Computed values

crystal  space group  system  functional  result
ZnCu2Au  I4/mmm  -  DFT-PBEsol  resistivity times mean free path, ρλ (mean over directions) 7.585 10⁻¹⁶ Ω m²; resistivity times mean free path, ρλ (in the basal plane) 7.851 10⁻¹⁶ Ω m²; resistivity times mean free path, ρλ (along c) 7.103 10⁻¹⁶ Ω m²; Poisson's ratio (Hill average) 0.386; longitudinal speed of sound in a polycrystal 4.123 km/s; transverse speed of sound in a polycrystal 1.776 km/s
CsSiS3  P-1  uniaxial [100] strain of +1.5%  HSE06+BSE  binding energy of the lowest direct exciton 0.859 eV; refractive index at 589 nm with excitons 2.345